LDA run on AuPdTi2 (Fm-3m, No. 225) finished: average DOS within approximately ±0.2 eV of the Fermi level = 1.648 states/eV per atom, mean Fermi speed = 2.688 10⁵ m/s
r2SCAN run on Ba2H6Ru (Fm-3m, No. 225) finished: calculated minimum vertical band gap = 2.429 eV
PET-MAD-S 1.6+D3(BJ) (machine-learned potential) run on thorianite (thorium dioxide) finished: Tr(κL)/3 at 300 K = 13.91 W m⁻¹ K⁻¹, orientation-averaged phonon thermal conductivity at 300 K for isotopically pure material = 13.92 W m⁻¹ K⁻¹; vs measured: thermal conductivity 10.1 W/(m K) (293 K)
PET-OMat-S (machine-learned potential) run on ordered Hf0.5Ti0.5Ge2 (Amm2, No. 38), biaxially strained by +2.4% in the (001) plane (remark: without LO-TO splitting) finished: maximum zone-center phonon frequency (no LO-TO splitting) = 236 1/cm